Computed values

oxygen interstitial close to the amorphous HfO2/amorphous Al2O3 interface, 1.8 Å into the amorphous HfO2 from interface 1, bonded to 2 Al + 1 O at charge +2, bonded to 4 Al at charge -2
functional: HSE06
remark: one site in one model; a metastable level; the glass itself may hold the carrier; the defect moves or rebonds away from this site; its depth differs with its charge; this method missed its lab check; includes rebonding
energy of the vertical +1 → 0 charge transition level measured from the valence band edge of amorphous HfO2: 3.82 eV
structural relaxation energy after vertical charging, q = +1 to q = 0: 3.29 eV
configuration-coordinate difference ΔQ between the +1 and 0 charge states: 21.7 amu^½ Å